According to optB88-vdW//rev-vdW-DF2, SiH3SiH2 adsorbed on Ir(211) precovered with 1.6 hfac per nm² (1.82 nm² cell, hfac: hexafluoroacetylacetonate) (remark: the same calculation in rev-vdW-DF2 missed its lab check on clean surfaces; a bond is so stretched that an adsorbate may be little more than its pieces) has a formation energy (against SiH4(g) and H2(g)) of -2.13 eV.